First-principles data

cubic perovskite TlNiF3 [Pm-3m], -1% biaxial strain in the (110) plane | DFT-r2SCAN | E_strained − E_unstrained: 1.316 meV per atom | average of the two in-plane principal stresses (tension taken as positive): -1.579 GPa
LiVRuSi [F-43m], fixed LiTaRuSi cell | DFT-HSE06 | computed band-gap energy: 1.03 eV
AlGaN2 [P-3m1] | optPBE-vdW | second-order elastic constant C33: 562.4 GPa | second-order elastic constant C44: 145.7 GPa | Poisson's ratio (Voigt–Reuss–Hill average): 0.202 | longitudinal wave velocity of the polycrystalline aggregate: 8.980 km s⁻¹ | polycrystalline shear wave velocity: 5.489 km s⁻¹ | elastic Debye temperature θD: 863.6 K
TaNbO5 [P4/nmm] | MACE-MPA-0 (machine-learned potential) | GH: 38.31 GPa | Young's modulus (Voigt–Reuss–Hill average): 101.2 GPa | second-order elastic constant C11: 186.2 GPa | second-order elastic constant C12: 99.04 GPa | second-order elastic constant C13: 62.99 GPa | second-order elastic constant C33: 96.57 GPa
CdGaSbS [R3m], +3% isotropic strain within the (11-20) plane | SevenNet-l3i5+D3(BJ) (machine-learned potential) | E_strained − E_unstrained: 10.57 meV per atom | average of the two in-plane principal stresses (tension taken as positive): 2.101 GPa
V11Mn [Immm] | DFT-r2SCAN | volume per atom: 13.0 A^3/atom
Ba4PtSeI2 [P2/m] | DFT-HSE06 | computed band-gap energy: 0.00 eV
Ti5N4 [I4/m] | MACE-MPA-0 (machine-learned potential) | incompressibility: 215 GPa